Simulation summary

DFT-LDA predicts that CoNi4Sc (F-43m, #216) has a net magnetic moment μ of 0.5 μB/atom.
r2SCAN meta-GGA predicts that Mn2CaP2 (I4/mmm, #139) (+1% biaxial strain in the (001) plane) has a net magnetic moment μ of 0.6 μB/atom.
DFT (PBEsol) gives Mn3NP (Cmcm, #63) (spins ferromagnetic) a net magnetic moment μ of 1.1 μB/atom.
HSEsol gives Cu4NiRu5 (P3m1, #156) a net magnetic moment μ of 0.4 μB/atom.
HSE06 hybrid DFT predicts that FeNi2Se4 (C2/m) (spins parallel) has a net magnetic moment μ of 0.1 μB/atom.
DFT (PBEsol) predicts that Ni2SrO6 (P-31m, #162) has a net magnetic moment μ of 0.2 μB/atom.
r2SCAN meta-GGA predicts that FeY2BaO6 (R-3, #148) (remark: doubtful) has a net magnetic moment μ of 0.4 μB/atom.
LAK gives Fe6PtPd (P-6m2, #187) a net magnetic moment μ of 2.3 μB/atom.
HSE06 hybrid DFT predicts that AlAu3Mn (P2_1/m, #11) has a net magnetic moment μ of 0.9 μB/atom.
DFT-LDA gives CuFeCoSnGe (Pmma) (spins 90° spiral) a net magnetic moment μ of 0.0 μB/atom.
DFT (PBEsol) gives VInCsCl6 (P312, #149) (spins parallel) a net magnetic moment μ of 0.3 μB/atom.
Experimentally, unstrained Mn4N (Pm-3m) has a saturation moment per atom of 0.2 μB (0 K). MS1 gives Mn4N (Pm-3m, #221) (+3% biaxial strain in the (110) plane, other dimensions held) a net magnetic moment μ of 2.1 μB/atom.
DFT-LDA gives ordered Ta0.25Nb0.75Fe2 (R3m, #160) (spins ferromagnetic) a net magnetic moment μ of 0.8 μB/atom.
r2SCAN meta-GGA predicts that ZnIrFe2 (Cmmm, #65) (spins up-up-down) (remark: doubtful: it relaxed to a cell whose proportions differ from the given one's by over 8%) has a net magnetic moment μ of 0.6 μB/atom.
r2SCAN meta-GGA gives CuNi2Co7 (P3m1, #156) (-1.2% uniaxial strain along [0001]) a net magnetic moment μ of 1.4 μB/atom.
DFT (PBEsol) predicts that CoNiCl6 (P-31m) has a net magnetic moment μ of 0.1 μB/atom.
r2SCAN meta-GGA gives USiS (P4/nmm, #129) a net magnetic moment μ of 0.7 μB/atom.
OFR2 predicts that Ti4Mn3Pd (P4/mmm) has a net magnetic moment μ of 0.1 μB/atom.
DFT (PBEsol) predicts that MoMnP2 (P6_3/mmc, #194) has a net magnetic moment μ of 0.4 μB/atom.
r2SCAN meta-GGA gives Pt3Fe3Mn2 (R3m, #160) (at 3 GPa) a net magnetic moment μ of 0.0 μB/atom.
DFT (PBEsol) gives CuSr2Ge (R3m, #160) (remark: doubtful: two programs disagree under PBEsol) a net magnetic moment μ of 0.1 μB/atom.
HSE06 hybrid DFT gives CuPdPtCo (F-43m, #216) a net magnetic moment μ of 0.6 μB/atom.
LC-ωPBE predicts that langasite-type Ba3Fe3Si2TaO14 (spins 120° order) has a net magnetic moment μ of 0.0 μB/atom.
r2SCAN meta-GGA gives SnAlCo4Mn2 (R-3m, #166) a net magnetic moment μ of 1.2 μB/atom.
r2SCAN meta-GGA gives In2CoNi2Pd (Cmmm, #65) a net magnetic moment μ of 0.5 μB/atom.
r2SCAN meta-GGA gives Ni6PdFe2 (C2/m, #12) a net magnetic moment μ of 1.2 μB/atom.
rSCAN gives Hf2FeZn (P4/mmm) a net magnetic moment μ of 0.1 μB/atom.
TASK gives MnUBa2S6 (Fm-3m, #225) (+1.5% uniaxial strain along [110]) a net magnetic moment μ of 0.5 μB/atom.
DFT (PBEsol) predicts that CuHfF6 (R-3, #148) has a net magnetic moment μ of 0.1 μB/atom.
LDA (VWN) gives VIrCoNi (Pmmm) a net magnetic moment μ of 0.2 μB/atom.
r2SCAN meta-GGA predicts that Pd6MnV (P4/mmm, #123) (at 10 GPa) has a net magnetic moment μ of 0.6 μB/atom.
HSE06 hybrid DFT gives MoVF6 (I4/mmm, #139) (remark: doubtful) a net magnetic moment μ of 0.1 μB/atom.